At the rev-vdW-DF2 level, the band of the rock of CH3 bonded to Si (mixed with the antisymmetric Si-C stretch of CH3 bonded to Si; motion of the slab's own bonds; the 2nd highest in wavenumber of 3 such; 6 modes per cell) at the reacting site after the step O-H* + SiMe3(NMe2) → O-SiMe3* + HNMe2 on α-cristobalite SiO2(101) with 2.4 OSiMe3 and 2.4 OH per nm² (1.6 nm² cell) (remark: such values missed their lab check in r2SCAN+rVV10; one of several forms of this termination; the product may have lower forms; less sure, as it couples to atoms that were held) shows a harmonic wavenumber (intensity-weighted mean) of 765 cm-1. According to r2SCAN+rVV10, the band of the symmetric Si-H stretch of SiH3 bonded to Si (one mode per cell) at the reacting site after the step Si2H6(g) → Si2H5* + H* (at two neighbouring top atoms (bare Si and bare Si)) on otherwise H-covered Si(111) (1.2 nm² cell) (remark: the product may have lower forms) has a harmonic wavenumber of 2200 cm-1, an anharmonic wavenumber (Morse estimate) of 2123 cm-1 and a harmonic wavenumber with D in place of H of 1568 cm-1. At the r2SCAN+rVV10 level, the band of the antisymmetric N-H stretch of NH2 bonded to Si (one mode per cell) at the reacting site after the step N-H* + HfI4 → N-HfI3* + HI on NH$_{2}$/NH-terminated β-Si$_{3}$N$_{4}$(0001) (6.0 NH$_{2}$ nm⁻², 6.0 NH nm⁻²) (cell area 1.5 nm²) (remark: such values missed their lab check in r2SCAN+rVV10; the product may have lower forms) shows a harmonic wavenumber of 3587 cm-1, an anharmonic wavenumber (Morse estimate) of 3429 cm-1 and a harmonic wavenumber with D in place of H of 2643 cm-1. According to PBEsol, the band of the Zr-O stretch of O bonded to two Hf and Zr (mixed with the skeletal bend at Hf bonded to Cl and six O; one mode per cell) at the reacting site after the step O-H* + ZrCl4 → O-ZrCl3* + HCl on ($\bar{1}$11) facet of monoclinic HfO$_{2}$ hydroxylated to 2.3 terminal and 2.3 bridging OH sites per nm² (cell area 1.3 nm²) (remark: such values missed their lab check in r2SCAN+rVV10; the product may have lower forms) has a harmonic wavenumber of 642 cm-1.